1. Cs4Se2TeS3 (Cc), P1 chemical order, 38% hetero-pairs: DFT (PBEsol) (remark: doubtful: a label or description may not fit the structure that was computed) ΔH_f -0.82 eV/atom
2. LaPb2 (Cmmm): r2SCAN meta-GGA (remark: doubtful: it includes the strain energy of another functional's geometry) ΔH_f -0.66 eV/atom [experiment: LaPb2 (phase not stated): formation enthalpy -180.8 kJ/mol (direct isoperibol calorimetry)]
3. HfSn2GeO8 (Cmmm): MACE-MPA-0 (machine-learned potential) ΔH_f -2.24 eV/atom
4. Hf4FeCuP2 (Pm): HSE06 hybrid DFT (remark: doubtful: it includes the strain energy of another functional's geometry) ΔH_f -0.71 eV/atom
5. NaGeP (P63mc): r2SCAN meta-GGA ΔH_f -0.37 eV/atom
6. K2LiScBr6 (I4/m): r2SCAN+rVV10 (remark: doubtful: it includes the strain energy of another functional's geometry) ΔH_f -2.12 eV/atom
7. Ti4Ni4GeSi3 (Pm): r2SCAN meta-GGA (remark: doubtful: it includes the strain energy of another functional's geometry) ΔH_f -0.82 eV/atom
8. Mn2ZnGa (I4/mmm): PET-OMat-S (machine-learned potential) ΔH_f -0.04 eV/atom
9. InGa6As5Bi2 (Imm2): PET-MAD-S 1.6 (machine-learned potential) ΔH_f -0.28 eV/atom
10. LaCu3As2 (P-3m1): PET-OMat-S (machine-learned potential) ΔH_f -0.51 eV/atom
11. Ti2MnPt2CuMg2 (P-4m2): HSE06 hybrid DFT ΔH_f -0.40 eV/atom
12. TiPd2O6 (P-31m): MS2 ΔH_f -1.44 eV/atom
13. ZrRu2Sn (Fm-3m): MS-B86bl ΔH_f -0.66 eV/atom
14. Co7RhNi2 (P3m1): MACE-MPA-0 (machine-learned potential) ΔH_f 0.04 eV/atom
15. PtNi3Cu3Al (R3m): r2SCAN meta-GGA ΔH_f -0.15 eV/atom
16. Nb6PdGa (Pm-3): MS-B86bl ΔH_f -0.21 eV/atom
17. Sb3S4 (P63/m): HSE06 hybrid DFT ΔH_f 0.01 eV/atom
18. LaAgGe2Al (I-4m2): r2SCAN meta-GGA ΔH_f -0.49 eV/atom
19. ZnP2 (Pna21): PET-MAD-S 1.6 (machine-learned potential) ΔH_f -0.34 eV/atom [experiment: ZnP2 (phase not stated): formation enthalpy -101.7 kJ/mol (298 K, relative to white phosphorus)]
20. A15 Cr3Pt (Pm-3n): r2SCAN+rVV10 (remark: doubtful: a missing or small moment may come from starting with too little spin, or none) ΔH_f 0.19 eV/atom
21. Cs2MgGe (Cmcm): MS2 (remark: doubtful: it includes the strain energy of another functional's geometry) ΔH_f -0.06 eV/atom
22. TiSHI (R3m): RPA@r2SCAN ΔH_f -0.87 eV/atom
23. Ca2In (Cmcm): HSE06 hybrid DFT (remark: doubtful: it includes the strain energy of another functional's geometry) ΔH_f -0.29 eV/atom
24. BaInSiF (P4/nmm): SCAN+rVV10 ΔH_f -1.74 eV/atom
25. Y5Mo2O12 (C2/m): DFT (PBEsol) ΔH_f -3.19 eV/atom
26. Cu7Ag (Fm-3m): LDA+SOC ΔH_f 0.06 eV/atom
27. Zr2MnIr2NiAl2 (P-4m2): DFT (PBEsol) ΔH_f -0.70 eV/atom
28. CsRbHg2SbP (P-3m1): r2SCAN meta-GGA ΔH_f -0.38 eV/atom
29. Pd3Cu3Ga2 (Pmmm): WC (remark: doubtful: it includes the strain energy of another functional's geometry) ΔH_f -0.40 eV/atom
30. Nb4Co3PtSi8 (I-42m): DFT (PBEsol) ΔH_f -0.61 eV/atom
31. NaZrPO5 (C2/c): MACE-MPA-0 (machine-learned potential) ΔH_f -2.85 eV/atom
32. TiVCrN3 (P3m1): DFT (PBEsol) (remark: doubtful) ΔH_f -1.20 eV/atom